Computed values

crystal & symmetry & case & functional & remark & result \\
\hline
SrIrZn & #74 & - & PET-OMat-S (machine-learned potential) & - & formation energy -0.26 eV/atom \\
Hf2SnS2Se4 & P3m1 & - & HISS & - & theoretical smallest direct gap 2.375 eV \\
SnSi2Ge3 & Cm & +2% biaxial strain in the (001) plane & r2SCAN meta-GGA & without LO-TO splitting & highest zone-center phonon 440 cm-1 \\
TaPt2 & Cmcm & - & r2SCAN meta-GGA & - & resistivity at 300 K 22.8 μΩ cm \\
NbIrCo2 & P4/mmm & - & DFT (PBEsol) & - & formation energy -0.35 eV/atom \\
YScCu$_{2}$Ga$_{2}$ & #164 & at 9 GPa & DFT (PBEsol) & without LO-TO splitting & highest zone-center phonon 271 cm-1 \\
TaRu$_{5}$ & #123 & on the lattice of TaCu5 & r2SCAN+SOC & - & density of states within about 0.2 eV of the Fermi level 1.012 states/eV per atom \\
Pb4Hg2Se4TeS & Cm & - & HSE06 hybrid DFT & - & theoretical band gap 0.59 eV \\
MgCdHg$_{3}$S$_{5}$ & #160 & - & DFT (PBEsol) & - & volume 24.6 Å³/atom \\
LiMgPtAs & F-43m & - & HSE06 hybrid DFT & without LO-TO splitting & highest zone-center phonon 338 cm-1 \\
ZrAlC & #129 & - & DFT (PBEsol) & - & density of states within about 0.2 eV of the Fermi level 0.327 states/eV per atom; Drude plasma energy (mean over directions) 5.920 eV; Drude plasma energy (in the basal plane) 6.373 eV; Drude plasma energy (along c) 4.888 eV; resistivity times mean free path, ρλ (mean over directions) 11.13 10⁻¹⁶ Ω m²; resistivity times mean free path, ρλ (in the basal plane) 9.796 10⁻¹⁶ Ω m² \\
Ca$_{4}$MgTe$_{4}$S & #71 & - & SevenNet-l3i5+D3(BJ) (machine-learned potential) & - & shear modulus (Hill average) 23.51 GPa; Young's modulus (Hill average) 60.19 GPa; highest zone-centre vibration of the computed cell 255.8 cm⁻¹; Poisson's ratio (Hill average) 0.280; longitudinal speed of sound in a polycrystal 4.251 km/s; transverse speed of sound in a polycrystal 2.348 km/s \\
BaZnGa & Imm2 & on the lattice of SrZnGa & r2SCAN+D3(BJ)+SOC & - & density of states within about 0.2 eV of the Fermi level 0.582 states/eV per atom \\
BeHg$_{4}$S$_{4}$Te & #160 & - & PET-OMAD-S (machine-learned potential) & - & formation energy -0.23 eV/atom \\
HfZrTa$_{2}$Ge$_{2}$ & #107 & - & HSE06 hybrid DFT & - & density of states within about 0.2 eV of the Fermi level 0.329 states/eV per atom \\
Mo$_{4}$S$_{5}$Se$_{3}$ & #156 & - & DFT-LDA & doubtful: it includes the strain energy of another functional's geometry & formation energy -0.91 eV/atom \\